{"formula": "BeZn4SeTe4", "sg": "Cm", "case": "Sb-on-Zn substitution (site 4 of 4), site fraction 1/12", "xc": "revPBE", "remark": "doubtful: the moment doesn't fit the electron count, so bands are partly filled on this k-mesh", "cell spin magnetic moment [Bohr magnetons]": 0.504, "maximum spin magnetic moment on a single atom [Bohr magnetons]": 0.101}
{"formula": "manganese sulfide", "sg": "R-3m", "case": "neutral H interstitial, simulation box of 28 atoms", "xc": "r2SCAN", "cell spin magnetic moment [Bohr magnetons]": 1, "maximum spin magnetic moment on a single atom [Bohr magnetons]": 4.295}
{"formula": "MgCdZnO3", "sg": "Cm", "case": "neutral Cd vacancy defect (site 2 of 2), simulation box of 36 atoms", "xc": "PBE+D3", "cell spin magnetic moment [Bohr magnetons]": 1.999, "maximum spin magnetic moment on a single atom [Bohr magnetons]": 0.383}
{"formula": "ordered Ga0.5Al0.5P0.75As0.25", "sg": "R3m", "case": "neutral Al vacancy defect (next to 3 As and 1 P), simulation box of 32 atoms", "xc": "r2SCAN", "remark": "doubtful: the moment doesn't fit the electron count, so bands are partly filled on this k-mesh", "cell spin magnetic moment [Bohr magnetons]": 1.141, "maximum spin magnetic moment on a single atom [Bohr magnetons]": 0.226}
{"formula": "yttrium orthoaluminate", "sg": "R32", "case": "neutral Y self-interstitial, simulation box of 40 atoms", "xc": "PBE", "cell spin magnetic moment [Bohr magnetons]": 1, "maximum spin magnetic moment on a single atom [Bohr magnetons]": 0.116}
{"formula": "ordered Mg0.4Cd0.2Zn0.4O", "sg": "R3m", "case": "Mn-on-Zn substitution (site 1 of 2), Mn doping level: 16.7%", "xc": "PBEsol+U", "cell spin magnetic moment [Bohr magnetons]": 4.967, "maximum spin magnetic moment on a single atom [Bohr magnetons]": 4.606}
{"formula": "tetragonal scheelite bismuth vanadate", "case": "Cl-on-O substitution, Cl doping level: 6.25%", "xc": "r2SCAN", "cell spin magnetic moment [Bohr magnetons]": 1}
{"formula": "Ge2SiN4", "sg": "R3m", "case": "Ga-on-Si substitution (6-fold site), site fraction 1/4", "xc": "LDA", "remark": "doubtful", "cell spin magnetic moment [Bohr magnetons]": 0.481, "maximum spin magnetic moment on a single atom [Bohr magnetons]": 0.064}
{"formula": "Ni3Zn2O8", "sg": "P63mc", "case": "P-on-O substitution (next to 3 Ni), site fraction 1/16", "xc": "LAK", "remark": "doubtful: the moment doesn't fit the electron count, so bands are partly filled on this k-mesh", "cell spin magnetic moment [Bohr magnetons]": 6.209, "maximum spin magnetic moment on a single atom [Bohr magnetons]": 0.890}
{"formula": "titanium dioxide", "sg": "Fd-3m", "case": "Ga-on-Ti substitution, site fraction 1/8", "xc": "revPBE", "cell spin magnetic moment [Bohr magnetons]": 0.987, "maximum spin magnetic moment on a single atom [Bohr magnetons]": 0.092}
{"formula": "ordered GaTe0.25Se0.5S0.25", "sg": "P3m1", "case": "P-on-Se substitution (site 1 of 2), site fraction 1/8", "xc": "r2SCAN", "remark": "doubtful", "cell spin magnetic moment [Bohr magnetons]": 0.305, "maximum spin magnetic moment on a single atom [Bohr magnetons]": 0.033}
{"formula": "SrMg2Bi2", "sg": "P-3m1", "case": "neutral Mg interstitial, 30-atom cell", "xc": "PBEsol", "remark": "doubtful: the moment doesn't fit the electron count, so bands are partly filled on this k-mesh", "cell spin magnetic moment [Bohr magnetons]": 1.077, "maximum spin magnetic moment on a single atom [Bohr magnetons]": 0.053}
{"formula": "cadmium chromium sulfide", "sg": "I41/amd", "case": "Au-on-Cd substitution, site fraction 1/4", "xc": "optB88-vdW", "cell spin magnetic moment [Bohr magnetons]": 23, "maximum spin magnetic moment on a single atom [Bohr magnetons]": 3.022}
{"formula": "In2Mn2O7", "sg": "Fd-3m", "case": "neutral O vacancy (2-fold site), 44-atom cell", "xc": "revTPSS", "remark": "doubtful: the moment doesn't fit the electron count, so bands are partly filled on this k-mesh", "cell spin magnetic moment [Bohr magnetons]": 25.89, "maximum spin magnetic moment on a single atom [Bohr magnetons]": 3.503}
{"formula": "MgZn2Te3", "sg": "P3m1", "case": "P substituting for Te (next to 1 Mg and 3 Zn), 8.33% P", "xc": "PBEsol+D3(BJ)", "remark": "doubtful", "cell spin magnetic moment [Bohr magnetons]": 0.317, "maximum spin magnetic moment on a single atom [Bohr magnetons]": 0.026}
{"formula": "ordered Ga0.5Al0.5P", "sg": "Pm", "case": "neutral Ga vacancy defect (site 3 of 3), simulation box of 24 atoms", "xc": "PBE", "remark": "doubtful: the moment doesn't fit the electron count, so bands are partly filled on this k-mesh", "cell spin magnetic moment [Bohr magnetons]": 0.628, "maximum spin magnetic moment on a single atom [Bohr magnetons]": 0.342}